First-principles data

tetragonal Ni$_{2}$IrSn [No. 123]; r2SCAN (remark: metallic, and in good metals electrons carry most of the heat); K/G: 2.15; longitudinal sound velocity: 5.12 km s⁻¹; transverse sound velocity: 2.74 km s⁻¹; mean acoustic wave velocity: 3.06 km s⁻¹; T$_{Debye}$: 381 K; minimum lattice thermal conductivity: 1.0 W m⁻¹ K⁻¹
orthorhombic C$_{2}$H$_{3}$N$_{3}$O$_{5}$SZn$_{2}$ [No. 62]; r²SCAN+rVV10; K/G: 2.68; longitudinal sound velocity: 5.24 km s⁻¹; transverse sound velocity: 2.62 km s⁻¹; mean acoustic wave velocity: 2.94 km s⁻¹; T$_{Debye}$: 399 K; minimum lattice thermal conductivity: 1.2 W m⁻¹ K⁻¹